{"compound": "amorphous Al0.5Bi0.5O1.5", "method": "r2SCAN+rVV10", "remark": "a learned potential made the glass", "Born effective charge averaged over Al atoms [e]": 2.83, "Born effective charge averaged over Bi atoms [e]": 3.78, "Born effective charge averaged over O atoms [e]": -2.20}